Task: estimate the ωB97M-V//ωB97X-D3(BJ) result for gaseous CoCp(C2H4) (name: (cyclopentadienyl)(ethylene)cobalt).
Answer: Co 3d character of the vertically ionized orbital 96 % and rms radius of the orbital vacated by ionization without geometry relaxation 0.8 Å

Q: What does ωB97M-V//ωB97X-D3(BJ) give for gaseous CoH(CO) (name: carbonylhydridocobalt)?
A: The Co 3d character of the vertically ionized orbital is 95 % and the rms radius of the orbital vacated by ionization without geometry relaxation is 0.9 Å.

Task: estimate the ωB97M-V//ωB97X-D3(BJ) result for gaseous CoBr(CO)3 (name: bromotricarbonylcobalt) (remark: a ground state's spin is unsure).
Answer: Co 3d character of the vertically ionized orbital 64 %, C 2p character of the vertically ionized orbital 12 %, Br 4p character of the vertically ionized orbital 12 %, O 2p character of the vertically ionized orbital 8 % and rms radius of the orbital vacated by ionization without geometry relaxation 1.5 Å

Q: What does ωB97M-V//ωB97X-D3(BJ) give for gaseous Co(MeCp)(CO) (name: carbonyl(methylcyclopentadienyl)cobalt)?
A: The Co 3d character of the vertically ionized orbital is 93 %, the C 2p character of the vertically ionized orbital is 5 % and the rms radius of the orbital vacated by ionization without geometry relaxation is 0.9 Å.

Q: What does ωB97M-V//ωB97X-D3(BJ) give for gaseous CoF(CO)2 (name: dicarbonylfluorocobalt)?
A: The Co 3d character of the vertically ionized orbital is 72 %, the C 2p character of the vertically ionized orbital is 9 %, the F 2p character of the vertically ionized orbital is 8 %, the O 2p character of the vertically ionized orbital is 7 % and the rms radius of the orbital vacated by ionization without geometry relaxation is 1.3 Å.

Task: estimate the ωB97M-V//ωB97X-D3(BJ) result for gaseous Co(OMe) (name: methoxocobalt) (remark: a ground state's spin is unsure; spin-contaminated; not a one-electron transition, so may not be a spectrum's first strong band).
Answer: Co 3d character of the vertically ionized orbital 91 %, O 2p character of the vertically ionized orbital 7 % and rms radius of the orbital vacated by ionization without geometry relaxation 0.9 Å